{"formula": "the reaction cyclo[C(CHCH3)CHCH(O)CHCHCH]* + O* → cyclo[C(CHCH2)CHCH(O)CHCHCH]* + OH* on Mo(111)", "xc": "RPBE//rev-vdW-DF2", "remark": "not checked against measurements", "reaction energy E_rxn, non-interacting separate adsorbates [eV]": 0.17}
{"formula": "WOF₄* + SiI₃* -> WOF₃* + SiFI₃* on Si-terminated tetragonal WSi₂ (112)", "xc": "harmonic transition-state theory on r²SCAN+rVV10//rev-vdW-DF2", "remark": "the same calculation in rev-vdW-DF2 missed its lab check on barriers; further bonds break past the saddle", "log10 of the forward rate constant in site⁻¹ s⁻¹ at 200 °C and unit coverages": 8.2, "log10 of the forward rate constant in site⁻¹ s⁻¹ at 300 °C and unit coverages": 9.0, "log10 of the forward rate constant in site⁻¹ s⁻¹ at 400 °C and unit coverages": 9.6, "log10 of the reverse reaction rate per site in s⁻¹ at unit coverages and 300 °C": -0.2}
{"formula": "Mo–O bond cleavage in MoO₂(OH)-OMoO₂OH (a cluster model of MoO₃) by F⁻ in aqueous solution", "case": "3 additional explicit water molecules, 1 M etchant, pathway in which the metal first binds the incoming group", "xc": "PBE0-D3(BJ)/SMD//B3LYP-D4", "remark": "this method missed its lab check; the change with temperature is unreliable; the vibrations don't confirm a saddle; the metal has fewer neighbors than in many solids, so may react far more easily than its film; the metal may hold too few waters; ωB97M-V's barriers on metals are below measured ones; forms with a further bridge, which can be much lower, were left out", "log₁₀(k_TST/s⁻¹) per bond (80 °C, [etchant] = 1 M)": 8.8}
{"formula": "dissociative electron attachment to gas-phase RuOI yielding O⁻ and RuI", "xc": "B2GP-PLYP-D3(BJ)//ωB97X-D3(BJ)", "remark": "not checked against measurements; a ground state's spin is unsure", "thermochemical reaction threshold ΔE(0 K) [eV]": 3.54}
{"formula": "amorphous In2O3", "case": "In atom (with a share of the trapped electrons; neighbours O at 2.01, 2.15 and 2.17 Å; nearest metal In at 2.73 Å; 5.79 Å from the defect) at interstitial H (charge -1; as a hydroxyl; nearest metals In at 2.6 Å, In at 2.7 Å, In at 2.8 Å, In at 2.9 Å and In at 3.0 Å)", "xc": "LAK ΔSCF on r²SCAN geometries", "remark": "not checked against measurements; a learned potential made the glass; metals trap two of the electrons, and in HSE06 such forms are almost never as stable as charge +1; includes a lasting rearrangement of the glass; without the cell's charged background, about 0.2 eV higher per unit of positive charge", "In 3d binding energy relative to the average for indium in the defect-free film [eV]": 0.01}
{"formula": "the reaction CH3NC(CH)O* → CH3NC(C)O* + H* on Ru(10-11)", "xc": "r²SCAN+rVV10//rev-vdW-DF2", "remark": "not checked against measurements", "reaction energy E_rxn, non-interacting separate adsorbates [eV]": -0.52}
{"formula": "Zr2Si", "sg": "I4/mcm", "xc": "RPBE + Boltzmann transport", "remark": "the same calculation in r2SCAN missed its lab check", "ρph along the a axis at 673 K [μΩ·cm]": 81.5, "ρc(673 K), phonon-limited [μΩ·cm]": 29.1, "direction-averaged phonon-limited resistivity at 673 K [μΩ·cm]": 50.9}
{"formula": "a single Cu adatom on Cu(100)", "xc": "r²SCAN+rVV10", "distance to the closest Cu atom at the energetically most favorable site [angstrom]": 2.38, "adatom height at the lowest-energy site, relative to the outermost atom of the clean surface [angstrom]": 1.57, "QTAIM (Bader) charge at the minimum-energy site [e]": -0.02, "magnitude of the Hirshfeld atomic spin population N↑ − N↓ of the adatom at the minimum-energy site [Bohr magnetons]": 0.00}
{"formula": "nickel disilicide (NiSi₂)", "sg": "Fm3̄m, no. 225", "case": "random distribution of C on the Si sublattice, 2.9 defects per 100 lattice sites, i.e. 4% of the Si sublattice, static lattice, directionally averaged", "xc": "LDA + Kubo-Greenwood on PBEsol geometries", "remark": "not checked against measurements; over 15% unsure, as the sampled cells differ", "ρ0 [μΩ·cm]": 20.6, "specific residual resistivity of the defects ρ0/c [μΩ cm per % of sites]": 7.1}
{"formula": "amorphous HfO₂ with 6.7 OH groups/nm²", "case": "C atom (bonded to 3 H and C; one of 2 alike) of intact adsorbed AlMe2(OiPr), 0.84 nm⁻² coverage", "xc": "HSE06 ΔSCF on r²SCAN+rVV10 geometries", "remark": "its lab check passed, but had no case like this; one small patch, and a learned potential made the glass", "binding energy Eb of the carbon 1s level with respect to the vacuum level of the surface without adsorbates (calibrated to one measured line) [eV]": 289.26}
{"formula": "amorphous Si₃N₄ with surface densities of 4.3 NH₂ and 4.3 NH per nm²", "case": "reaction N-H* + SiMe3(NMe2) → N-SiMe3* + HNMe2 (SiMe3(NMe2) = (dimethylamino)trimethylsilane), in-plane cell area 1.16 nm²", "xc": "r²SCAN+rVV10", "remark": "one patch of a glass that a learned potential made; the slab has a lower form", "Bader charge of the reacting H atom at the transition state [e]": 0.51, "Bader charge of the reacting Si atom at the transition state [e]": 2.96}
{"formula": "β-gallium sesquioxide", "sg": "C2/m, no. 12", "case": "N_{O}, 3-coordinate O site, mean O–Ga bond length 1.87 Å, spin-only moments 0 μB (charge +1) and 1 μB (charge 0)", "xc": "HISS", "remark": "a lower electronic state was found; one vibration describes it poorly; the host also self-traps holes; from an extrapolated curve; such barriers missed their lab check, and real ones can be far lower", "Marcus activation energy for hole capture by the defect in charge state 0 [eV]": 0.18}